Computed values

Formula & Case & Functional & E_sol(As_W) [eV] & E_sol(As_W) at the solubility limit [eV] & Volume change per As atom substituting for W [Å3] \\
\hline
tungsten & arsenic dissolved at low concentration & r²SCAN & 1.74 & 1.90 & -1.3 \\